Computed values

crystal	system	theory	remark	result
pristine Ru(0001)	reaction [C4H9N]H* + HfCp(NMe2)3 → [C4H9N]Hf(C5H5)(NMe2)2* + HNMe2 (HfCp(NMe2)3 = (cyclopentadienyl)tris(dimethylamido)hafnium) at a full inhibitor layer of butylamine (bound by BuNH2 → C4H10N* + ½ H2; 2.5 per nm²), supercell area of 1.57 nm²	rev-vdW-DF2//r2SCAN+rVV10	not checked against measurements; the separated products may be too high	reaction energy from the separated reactants to the separated products 0.40 eV
reaction MoO(acac)2(OH)* → MoO2(acac)2* + H* on Mo(321)	acac: acetylacetonate	optB88-vdW//rev-vdW-DF2	this method puts whole depositions too far uphill	energy of reaction with all species adsorbed separately 0.09 eV